PBEsol gives a two-dimensional (2D) nanosheet of cuprous chloride (remark: without LO-TO splitting) a highest-frequency Γ mode without LO–TO splitting of 230 cm-1.

r2SCAN gives GeCo in Pm$\bar{3}$m (antiferromagnetic order between adjacent (001) planes) a net magnetization of 0.00 μB per atom.

PBE gives L11 PtAg in R-3m a near-Fermi-level density of states (DOS, window half-width ≈ 0.2 eV) of 0.414 states/eV per atom and an average v$_{F}$ of 8.235 10⁵ m/s.

r2SCAN gives Si$_{8}$Ge$_{3}$C$_{3}$Sn$_{2}$ in P3m1 ([0001] axis strained by +2%, remaining dimensions unchanged) a near-Fermi-level density of states (DOS, window half-width ≈ 0.4 eV) of 0.180 states/eV per atom, a strain energy E$_{s}$ of 5.371 meV atom⁻¹ and a uniaxial stress (tension positive) of 4.465 GPa.

PBEsol gives Mg$_{2}$Cd$_{4}$SeTe$_{5}$ in Pmm2 a minimum optical phonon frequency ω$_{min}$ at the Γ point (imaginary modes negative) of 29.03 cm-1.

MS2 predicts that potassium niobium oxide in Pm$\bar{3}$m has an energy difference ΔE with respect to the P4mm phase of 4.60 meV atom⁻¹.

PBE+D3 predicts that rock-salt potassium bromide in Fm$\bar{3}$m (P = 1 GPa) has a conduction-band effective mass of 0.38 m0. In experiments on KBr (Fm-3m) at ambient pressure, the electron mass is 0.7 m_e (polaron mass, low temperature, cyclotron resonance).

PBEsol gives In$_{5}$GaBi$_{6}$ in P$\bar{4}$m2 a mean atomic volume of 28.6 Å3/atom.

PW91+SOC gives indium in Pm$\bar{3}$m a near-Fermi-level density of states (DOS, window half-width ≈ 0.2 eV) of 0.562 states/eV per atom and an average v$_{F}$ of 12.86 10⁵ m/s.

LDA gives L12 Ni$_{3}$Fe ((001) in-plane biaxial strain of -1.5%) (remark: doubtful: it includes the strain energy of another functional's geometry) a strain energy E$_{s}$ of -11.99 meV atom⁻¹.

PBEsol0 predicts that Hg$_{4}$Se$_{3}$S in P$\bar{4}$3m (cell parameters taken from Cd$_{4}$Se$_{3}$S) has a calculated smallest direct gap of 0.556 eV.

MACE-MPA-0 (machine-learned potential) gives SrMnPbBi in I4/mmm (remark: not the ground state) a Hill shear modulus of 15.42 GPa, a VRH Young's modulus of 39.44 GPa, a C$_{11}$ of 51.33 GPa, a C$_{12}$ of 21.96 GPa, a C$_{13}$ of 20.39 GPa and a C$_{33}$ of 41.50 GPa.

HSE06@PBE predicts that defect chalcopyrite zinc gallium selenide in I$\bar{4}$ ((001) biaxial strain, ε$_{∥}$ = +3%, ε$_{⊥}$ = 0) has a calculated smallest direct gap of 1.990 eV. In the lab, unstrained ZnGa2Se4 (defect chalcopyrite, I-4) shows a band gap of 2.2 eV (298 K, approximate).

PBE gives GeSi$_{2}$N$_{4}$ in Pm ((001) biaxial strain, ε$_{∥}$ = +3%, ε$_{⊥}$ = 0) an average nearest-neighbor distance ⟨d$_{NN}$⟩ of 1.785 angstrom, a d$_{min}$(Si–first shell) of 1.754 angstrom and a maximum first-shell Si–neighbour separation r$_{max}$ of 1.819 angstrom.

MACE-MPA-0 (machine-learned potential) predicts that GeSi$_{6}$C$_{6}$Sn in R3m has a C$_{44}$ of 68.74 GPa, a VRH Poisson's ratio of 0.279, an empirical-model Hv of 12.36 GPa, an isotropic aggregate V$_{P}$ of 8.044 km/s, a polycrystalline transverse sound velocity of 4.454 km/s and a θ$_{D}$ from elastic constants of 637.9 K.

PBEsol gives HfVO4 in P-4m2 a highest spin magnetic moment among all atomic sites of 1.037 Bohr magnetons.

optB88-vdW predicts that MgAgAs-type LuAuSn has a near-Fermi-level density of states (DOS, window half-width ≈ 0.2 eV) of 0.071 states/eV per atom.

PBEsol predicts that Pb$_{4}$Ge$_{5}$C in R3m has a mean atomic volume of 27.6 Å3/atom.

optB88-vdW predicts that Ge3Br2I4 in P-3m1 (+1% biaxial strain in the (0001) plane) has a calculated energy gap of 1.03 eV.

MS2 gives Ga2O3 in R-3c (on the lattice of Sc2O3) a reciprocal of the direction-averaged inverse hole effective mass of 1.576 m0.

PET-OMat-S (machine-learned potential) gives PtGeSTe in R3m a compression modulus of 70 GPa.

GFN1-xTB (tight binding) gives a two-dimensional (2D) nanosheet of zirconium(IV) sulfide (uniaxial Δa/a$_{0}$ = -1.5%, with a the shortest lattice vector) a calculated smallest direct gap of 1.081 eV.

TPSS predicts that Ga$_{3}$NPAs in P3m1 (cell parameters taken from Al$_{3}$NPAs) has a calculated energy gap of 0.00 eV.

HSE06 gives SrSnTi2O6 in Fm-3m a calculated energy gap of 2.55 eV.

HSE06@PBE gives LaLuAl$_{2}$O$_{6}$ in Pmma a calculated smallest direct gap of 6.141 eV.

vdW-DF2 predicts that GeSi$_{2}$O$_{6}$ in C2 ((001) in-plane biaxial strain of -1.5%) has a conduction-band effective mass of 0.55 m0.

PBEsol gives ZrCd$_{2}$ in P6$_{3}$/mmc (cell parameters taken from TiCd$_{2}$) (remark: doubtful) a near-Fermi-level density of states (DOS, window half-width ≈ 0.4 eV) of 1.036 states/eV per atom.

PET-OMat-S (machine-learned potential) predicts that AuAgSn$_{2}$ in P$\bar{3}$m1 has a Hill shear modulus of 13.96 GPa, a VRH Young's modulus of 39.00 GPa, a C$_{11}$ of 73.49 GPa, a C$_{12}$ of 61.17 GPa, a C$_{13}$ of 44.83 GPa and a C$_{33}$ of 128.9 GPa.

LDA predicts that CoAgGa2 in Amm2 (remark: doubtful: it includes the strain energy of another functional's geometry) has an E$_{form}$ of 0.07 eV atom⁻¹.

r2SCAN predicts that NaPF$_{4}$ in Cmcm has a reciprocal of the direction-averaged inverse hole effective mass of 2.292 m0.

MACE-MPA-0 (machine-learned potential) gives InScO$_{3}$ in R$\bar{3}$c (remark: without LO-TO splitting) a highest-frequency Γ mode without LO–TO splitting of 605 cm-1.

r2SCAN+rVV10 gives InHgB$_{2}$C$_{2}$ in P$\bar{3}$m1 a calculated energy gap of 0.00 eV.